Ga-site Ag in GaN (total spin moment of 3 μB in the +1 charge state and 2 μB in the 0 charge state) was studied in hybrid DFT (HSE06) (remark: such values missed their lab check), where its emission FWHM at 0 K for electron capture in charge state +1 equals 0.34 eV.

Within harmonic transition-state theory on optB88-vdW//rev-vdW-DF2, the reaction Ni(CH2CHCH2)(Cp)* → Ni(CH2CHCH)(Cp)* + H* on Ni/Si-terminated NiSi(111) precovered with 2.6 Si per nm² (lateral cell area: 1.16 nm²) (remark: the same calculation in rev-vdW-DF2 missed its lab check on clean surfaces' barriers; may be too fast, as any rise to the separated fragments isn't counted) is found to have a log10 of the forward rate constant in s⁻¹ at 200 °C of 3.6, a log10 of the forward rate constant in s⁻¹ at 300 °C of 5.3, a log10 of the forward rate constant in s⁻¹ at 400 °C of 6.5 and a log10 of the reaction probability per gas-surface collision at 300 °C of 0.0.

the Ruddlesden-Popper phase Sr3Ti2O7 (monodomain I4/mmm phase under (001) epitaxial strain of 0%, referred to ideal Ruddlesden-Popper axes a ≤ b, fixed-strain response at 0 K) was studied in DFT (LDA) (remark: the same calculation in r2SCAN+rVV10 missed its lab check), where its average total (electronic + ionic) dielectric constant equals 89.9, its static out-of-plane permittivity equals 27.0, its static εr (E ∥ a) equals 121, its εb(0) equals 121 and its static dielectric constant along c equals 27.0.

Al on Si's site next to interstitial F in α-quartz SiO2 (P3221) (charge +1, spin 1/2, about C1 symmetry, nucleus: Si with 4 O at 1.60 to 1.62 Å, 3.63 Å from the atom with the most spin) was studied in hybrid DFT (HSE06) (remark: a lower, rearranged state exists; HSE06, which gave the structure, may spread the hole too far; the isotropic part lacks core polarization), where its ²⁹Si A-tensor principal component of least magnitude equals 10.2 MHz, its intermediate-magnitude principal value of the ²⁹Si hyperfine tensor equals 11.6 MHz and its largest-magnitude principal value of the ²⁹Si hyperfine tensor equals 11.8 MHz.